First-principles data

| Formula | Symmetry | System | Method | Remark | Result |
|---|---|---|---|---|---|
| zincblende GaAs | F-43m | H interstitial (H_i), charge 0, spin 1/2, about C3v symmetry, nucleus: Ga with 4 As at 2.44 to 2.46 Å, 5.86 Å from the atom with the most spin, mean of 3 alike | HSE06 hybrid DFT | this charge is never the stable one | N↑ − N↓ in the atom's Voronoi cell 0.013 electrons; s-projected spin magnetization within the atom's PAW sphere 0.006 electrons; p-projected spin magnetization within the atom's PAW sphere 0.007 electrons |
| Pd3S | Cmcm | r2SCAN structure, axes b < c < a | HSE06 hybrid DFT | - | average Fermi velocity 6.15 ×10⁵ m/s |
| w-GaN:Er with Er at 25% of cation sites | - | stress-free, one quasi-random Ga36Er12N48 cell | DFT (PBEsol) | not checked against measurements | clamped static relative permittivity perpendicular to the c axis 11.26; c-axis static dielectric constant, strain-clamped 13.68 |
| O-substituted N site in an a-HfO2 layer stack contacted by TiN(001) electrodes | - | in the electrode's outer plane at interface 1, at a site bonded to 5 Ti, 8.6×10¹³ per cm² | LAK | one site in one model | QTAIM atomic charge of O -1.42 e |
| amorphous Ga-Zn oxide (Ga:Zn = 5:1) | - | Ga atom (bonded to 4 O; 3.97 Å from the defect) at an O vacancy holding two H (charge +2; as one H on metal and a hydroxyl; the missing O was bonded to 3 Ga; nearest metals Ga at 1.8 Å, Ga at 1.9 Å, Ga at 2.2 Å, Ga at 3.4 Å and Ga at 3.7 Å) | r2SCAN meta-GGA | such values missed their lab check; a learned potential made the glass | ⁷¹Ga quadrupolar coupling constant C_Q -15.4 MHz; EFG tensor asymmetry 0.64 |
| amorphous ternary oxide containing indium and zinc in a mole ratio of 1 to 1 | - | In atom (neighbours O at 2.08, 2.10, 2.14, 2.27 and 2.32 Å; nearest metal In at 3.23 Å; 3.03 Å from the defect) at interstitial H (charge 0; as H on metal; nearest metals Zn at 1.7 Å, In at 2.1 Å, Zn at 2.4 Å, Zn at 2.9 Å and In at 3.0 Å) | HSE06 on r2SCAN geometries | a learned potential made the glass; the structure isn't a minimum in HSE06; this method's Ga and In couplings were 30 to 70% too small in two measured radicals; the isotropic part lacks core polarization; this form is never the stable one in HSE06 | ¹¹⁵In hyperfine tensor average (Axx + Ayy + Azz)/3 -44.8 MHz; ¹¹⁵In hyperfine interaction along the principal axis of weakest coupling -43.9 MHz; ¹¹⁵In hyperfine interaction along the principal axis of second-strongest coupling -44.2 MHz; strongest principal hyperfine coupling to the indium-115 nucleus -46.3 MHz |
| reaction PtCl2(CO)2(g) + 2 SiH3N(CH3)2(g) → PtSi(s) + 2 CH3NCH2(g) + SiCl2(g) + 2 CO(g) + 4 H2(g) | - | - | ωB97M(2) with measured sublimation enthalpies and rev-vdW-DF2's formation energy of the solid | the same calculation in ωB97M-V missed its lab check | reaction enthalpy at 298 K 1.70 eV |
| gaseous BHFCl | - | name: chlorofluoroborane | B2GP-PLYP-D3(BJ)//ωB97X-D3(BJ) | - | ionisation energy (vertical) 12.38 eV; first adiabatic ionization energy 11.95 eV |